C15 LaNi2 (Fd-3m, no. 227), DFT-r2SCAN optimised crystal structure by LAK + Boltzmann transport with a constant mean free path (remark: the same calculation in r2SCAN missed its lab check) → ordinary weak-field Hall coefficient at 295 K (negative if electron-like) 2.62 ×10⁻¹⁰ m³/C
BaGe3Pt (I4mm, no. 107), DFT-r2SCAN optimised crystal structure by r2SCAN + spin-orbit coupling + Boltzmann transport with a constant mean free path (remark: the same calculation in r2SCAN missed its lab check; a component's sign depends on the scattering that is assumed) → ordinary weak-field Hall coefficient at 295 K (negative if electron-like) (field along a) 0.250 ×10⁻¹⁰ m³/C, ordinary weak-field Hall coefficient at 295 K (negative if electron-like) (field along c) 3.66 ×10⁻¹⁰ m³/C, ordinary weak-field Hall coefficient at 295 K (negative if electron-like) (averaged over directions) 1.39 ×10⁻¹⁰ m³/C
HfCuSi (Pnma), r2SCAN structure, axes b < a < c by HSE06 + Boltzmann transport with a constant relaxation time (remark: the same calculation in r2SCAN missed its lab check on Hall coefficients for a constant mean free path) → ordinary weak-field Hall coefficient at 295 K (negative if electron-like) (field along a) 4.11 ×10⁻¹⁰ m³/C, ordinary weak-field Hall coefficient at 295 K (negative if electron-like) (field along b) 3.97 ×10⁻¹⁰ m³/C, ordinary weak-field Hall coefficient at 295 K (negative if electron-like) (field along c) 3.08 ×10⁻¹⁰ m³/C, ordinary weak-field Hall coefficient at 295 K (negative if electron-like) (averaged over directions) 3.72 ×10⁻¹⁰ m³/C
Al5Ge5V2 (Cmcm, no. 63), relaxed using the r2SCAN functional, a the shortest axis and b the longest by r2SCAN + spin-orbit coupling + Boltzmann transport with a constant relaxation time (remark: the same calculation in r2SCAN missed its lab check on Hall coefficients for a constant mean free path; the mean Hall coefficient's sign depends on the scattering that is assumed) → ordinary weak-field Hall coefficient at 295 K (negative if electron-like) (field along a) 0.665 ×10⁻¹⁰ m³/C, ordinary weak-field Hall coefficient at 295 K (negative if electron-like) (field along b) 0.350 ×10⁻¹⁰ m³/C, ordinary weak-field Hall coefficient at 295 K (negative if electron-like) (field along c) 6.85 ×10⁻¹⁰ m³/C, ordinary weak-field Hall coefficient at 295 K (negative if electron-like) (averaged over directions) 2.62 ×10⁻¹⁰ m³/C